{"formula": "monoclinic MgAgSe₂O₆", "sg": "C2/m, no. 12", "xc": "hybrid DFT (HSE06)", "calculated band gap [eV]": 0.0}
{"formula": "trigonal NaCaLaBr₆", "sg": "P3, no. 143", "xc": "SCAN0", "calculated minimum vertical band gap [eV]": 6.088}
{"formula": "tetragonal MnFe₂Al₃", "sg": "P4/mmm, no. 123", "xc": "PET-OMat-S (machine-learned potential)", "bulk modulus [GPa]": 155}
{"formula": "cubic Zr₂MoAu", "sg": "Fm3̄m, no. 225", "case": "(001)-plane biaxial strain: +3%, cell clamped out of plane", "xc": "hybrid DFT (HSE06)", "lowest zone-center optical phonon frequency (negative if imaginary) [1/cm]": 108.6}